DFT results

| Crystal | Symmetry | System | Method | Result |
|---|---|---|---|---|
| CdGeAs2 | Pna21 | start: r²SCAN, carriers: holes | G0W0@r2SCAN | hole mass by G0W0, in the lightest direction 0.12 mₑ; hole mass by G0W0, in the heaviest direction 0.86 mₑ; assured density-of-states mass of the holes by G0W0 0.31 mₑ; complexity factor of the holes by G0W0 1.2; assured complexity factor of the holes by G0W0 1.2 |
| trigonal ScSnSe3 | P-31m | start: r²SCAN, carriers: holes | G0W0@r2SCAN | hole mass by G0W0, in the lightest direction 0.90 mₑ; hole mass by G0W0, in the heaviest direction 1.44 mₑ; assured density-of-states mass of the holes by G0W0 3.68 mₑ; complexity factor of the holes by G0W0 5.4; assured complexity factor of the holes by G0W0 5.4 |
| SiC | Pnma | start: r²SCAN, carriers: holes | G0W0@r2SCAN | hole mass by G0W0, in the lightest direction 0.35 mₑ; hole mass by G0W0, in the heaviest direction 2.74 mₑ; assured density-of-states mass of the holes by G0W0 1.28 mₑ; complexity factor of the holes by G0W0 2.1; assured complexity factor of the holes by G0W0 2.1 |
| rhombohedral Zn2Sc3SbS8 | R-3m | start: HSE06, carriers: holes | G0W0@HSE06 | hole mass by G0W0, in the lightest direction 0.37 mₑ; hole mass by G0W0, in the heaviest direction 1.26 mₑ; assured density-of-states mass of the holes by G0W0 3.56 mₑ; complexity factor of the holes by G0W0 11.5; assured complexity factor of the holes by G0W0 11.5 |
| weberite-type calcium pyroantimonate | - | start: r²SCAN, carriers: holes | G0W0@r2SCAN | hole mass by G0W0, in the lightest direction 1.72 mₑ; hole mass by G0W0, in the heaviest direction 9.04 mₑ; assured density-of-states mass of the holes by G0W0 3.72 mₑ; complexity factor of the holes by G0W0 2.3; assured complexity factor of the holes by G0W0 2.3 |
| orthorhombic Th2GeO6 | Ccce | start: r²SCAN, carriers: holes | G0W0@r2SCAN | hole mass by G0W0, in the lightest direction 1.49 mₑ; hole mass by G0W0, in the heaviest direction 7.35 mₑ; assured density-of-states mass of the holes by G0W0 2.76 mₑ; complexity factor of the holes by G0W0 1.1; assured complexity factor of the holes by G0W0 1.1 |
| rhombohedral LiTaO2 | R3m | start: r²SCAN, carriers: holes | G0W0@r2SCAN | hole mass by G0W0, in the lightest direction 0.54 mₑ; hole mass by G0W0, in the heaviest direction 0.92 mₑ; assured density-of-states mass of the holes by G0W0 0.63 mₑ; complexity factor of the holes by G0W0 1.0; assured complexity factor of the holes by G0W0 1.0 |
| ThRuP8 | P-31c | start: r²SCAN, carriers: holes | G0W0@r2SCAN | hole mass by G0W0, in the lightest direction 0.88 mₑ; hole mass by G0W0, in the heaviest direction 1.25 mₑ; assured density-of-states mass of the holes by G0W0 3.12 mₑ; complexity factor of the holes by G0W0 5.8; assured complexity factor of the holes by G0W0 5.8 |
| rhombohedral Mg2Sc3SbS8 | R-3m | start: r²SCAN, carriers: holes | G0W0@r2SCAN | hole mass by G0W0, in the lightest direction 0.28 mₑ; hole mass by G0W0, in the heaviest direction 2.60 mₑ; assured density-of-states mass of the holes by G0W0 3.03 mₑ; complexity factor of the holes by G0W0 11.7; assured complexity factor of the holes by G0W0 10.1 |
| tetragonal Ga2SnTe | I-42d | start: r²SCAN, carriers: holes | G0W0@r2SCAN | hole mass by G0W0, in the lightest direction 0.37 mₑ; hole mass by G0W0, in the heaviest direction 0.38 mₑ; assured density-of-states mass of the holes by G0W0 0.50 mₑ; complexity factor of the holes by G0W0 1.6; assured complexity factor of the holes by G0W0 1.6 |
| rhombohedral ZnAlBiTe | R3m | start: r²SCAN, carriers: holes | G0W0@r2SCAN | hole mass by G0W0, in the lightest direction 0.09 mₑ; hole mass by G0W0, in the heaviest direction 1.53 mₑ; assured density-of-states mass of the holes by G0W0 0.20 mₑ; complexity factor of the holes by G0W0 1.9; assured complexity factor of the holes by G0W0 1.9 |
| trigonal Bi2Mg6Al3SbTe6 | P31m | start: r²SCAN, carriers: holes | G0W0@r2SCAN | hole mass by G0W0, in the lightest direction 0.14 mₑ; assured density-of-states mass of the holes by G0W0 0.54 mₑ; complexity factor of the holes by G0W0 4.0; assured complexity factor of the holes by G0W0 4.0 |
| orthorhombic Ca3YGe2SbTeO14 | Pmna | start: r²SCAN, carriers: holes | G0W0@r2SCAN | hole mass by G0W0, in the lightest direction 1.62 mₑ; hole mass by G0W0, in the heaviest direction 5.40 mₑ; assured density-of-states mass of the holes by G0W0 2.98 mₑ; complexity factor of the holes by G0W0 2.0; assured complexity factor of the holes by G0W0 1.9 |
| Ca2GeTeO7 | Imma | start: r²SCAN, carriers: holes | G0W0@r2SCAN | hole mass by G0W0, in the lightest direction 1.08 mₑ; hole mass by G0W0, in the heaviest direction 5.89 mₑ; assured density-of-states mass of the holes by G0W0 3.17 mₑ; complexity factor of the holes by G0W0 2.5; assured complexity factor of the holes by G0W0 2.5 |